{"compound": "YbAlAsO", "space_group": "Pmc21", "method": "DFT (r2SCAN)", "hole eff. mass (c direction) [m_0]": 6.0, "m_h* along b [m_0]": 10, "hole mass along the a-axis [m_0]": 39}
{"compound": "Tl2AgCaBr5", "space_group": "Cmc21", "method": "r²SCAN+rVV10", "average volume per atom [Å³ per atom]": 31}
{"compound": "Sc4Ir2PdGa", "space_group": "R-3m", "method": "DFT (r2SCAN)", "partial DOS of Sc 3d states at E_F per eV and Sc atom": 0.42, "partial DOS of Ir 5d states at E_F per eV and Ir atom": 0.43, "partial DOS of Pd 4d states at E_F per eV and Pd atom": 0.39, "partial DOS of Ga 4s states at E_F per eV and Ga atom": 0.086, "partial DOS of Ga 4p states at E_F per eV and Ga atom": 0.45}
{"compound": "ordered Mg0.5Zn0.5Au", "space_group": "P63/mmc", "method": "DFT (r2SCAN)", "plasma frequency [eV]": 7.08, "v_F,rms [×10⁵ m/s]": 10.0, "ρ·λ [×10⁻¹⁶ Ω m²]": 10.4, "minimum plasma frequency [eV]": 6.20, "maximum plasma frequency [eV]": 7.48, "resistivity × MFP along the best axis [×10⁻¹⁶ Ω m²]": 9.54}